Calculated properties

Within DFT (PBE), YZr₂Ni₃Al₃ in Imm2 ((001) plane strained biaxially by -1.2%) is found to have an a of 7.045 Å, a cell length b of 11.94 Å, a c of 7.067 Å, a density ρ of 5.902 g/cm³, a mean nearest-neighbour distance of 2.586 Å and a shortest Ni nearest-neighbour distance of 2.430 Å.

Within DFT (PBEsol), AlAsO4 in P3221 (on the lattice of AlPO4) (remark: doubtful) is found to have a ⟨d_NN⟩ (As site, 4-fold coordination) of 1.695 Å.

A 2D form of ordered Sn₀.₅Ge₀.₅Se (uniaxial strain of +3.2% in the sheet plane, transverse to the shortest primitive vector) was studied in DFT (PBEsol) (remark: doubtful: the k-points may have missed a band edge, or a crossing of bands), where its calculated direct band gap equals 1.109 eV.

Within GFN1-xTB (tight binding), Ge5Si9 in R3m (+1.5% uniaxial strain along [0001]) is found to have a calculated energy gap of 0.3 eV.

Within DFT (PBEsol), InGa₆As₇ in R3m (at 6 gigapascals) is found to have a ΔV/V of -7.304 %.

Within Stillinger-Weber (force field), ordered Cd₀.₅Hg₀.₅S in R3m is found to have an average volume per atom of 25 A^3/atom.

Within GW (G0W0 from LDA), InGaAlP3 in P3m1 is found to have a calculated energy gap of 1.6 eV.

InGaPAs in Pmm2 (+0.75% biaxial strain in the (001) plane) was studied in HSE06 hybrid DFT, where its calculated energy gap equals 0.9 eV.